Calculated properties

ordered Sc₀.₅In₀.₂₅Ga₀.₂₅N in P4mm, No. 99
functional: mBJ
calculated smallest direct gap: 1.544 eV

RhMgKCl₆ in P312, No. 149
functional: r2SCAN
calculated smallest direct gap: 2.289 eV

ordered LiMg₀.₅Zn₀.₅H₃ in R3, No. 146
functional: GW (G₀W₀@PBE)
calculated smallest direct gap: 4.258 eV

zirconium germanate (ZrGeO₄) in Cmmm, No. 65
functional: MS2
calculated smallest direct gap: 1.710 eV

InNaTe₂ in I4/mcm, No. 140
functional: HSE06
calculated smallest direct gap: 1.493 eV

ZrLiRbF₆ in P312, No. 149, on the lattice of RbLiTiF6
functional: LAK
calculated smallest direct gap: 7.768 eV

ordered MgSe₀.₂₅Te₀.₇₅ in R3m, No. 160, on the lattice of Mg4STe3
functional: HSE06
calculated smallest direct gap: 2.899 eV

AlNbO4 in P2/c, +2% biaxial strain in the (100) plane, other dimensions held
functional: HSE06
calculated smallest direct gap: 4.782 eV

WScN₃ in P2₁/m, No. 11
functional: HSE06
calculated smallest direct gap: 2.069 eV

InAsS₃ in C2/m, No. 12
functional: HSE06+D3(BJ)
calculated smallest direct gap: 2.006 eV

AuSr₂P in R3m, No. 160
functional: rSCAN
calculated smallest direct gap: 0.676 eV

chalcopyrite zinc tin nitride, at 7.5 GPa
functional: GW (G₀W₀@r2SCAN)
calculated smallest direct gap: 1.118 eV

orthorhombic cesium lead bromide in Pnma, No. 62, +2.4% uniaxial strain along [100]
functional: HSE06
calculated smallest direct gap: 3.873 eV

InGaAl2O6 in R-3
functional: HISS
calculated smallest direct gap: 6.322 eV

LiHfIrGe in F-43m, on the lattice of LiHfIrSi
functional: DD-r2SCANH
calculated smallest direct gap: 2.519 eV

4H-tin disulfide, -3.6% uniaxial strain along [11-20]
functional: HSEsol
calculated smallest direct gap: 2.292 eV
lab value: unstrained SnS2 (CdI2 type (C6), P-3m1): smallest direct gap = 2.88 eV (direct transition, optical absorption)